DFT-r2SCAN predicts that In3O3N in R-3m has a hole effective mass mh* in the (001) plane of 1.5 m_0 and a mh* along c of 5.5 m_0.
DFT-r2SCAN gives RbAgAc2F8 in Pmmm a mh* (∥ b) of 14 m_0 and a mh* along a of 14 m_0.
r2SCAN+rVV10 gives TlPb2LaS4 in P2/m a mh* (∥ b) of 0.19 m_0, a hole effective mass at 7° from [101] of 0.27 m_0 and a hole effective mass at 7° from [10−1] of 0.37 m_0.
r2SCAN+rVV10 predicts that RbCuAuCl6 in P1 has a hole effective mass at 16° from [10−1] of 10 m_0, a hole effective mass at 11° from [101] of 20 m_0 and a mh* (9° from b) of 24 m_0.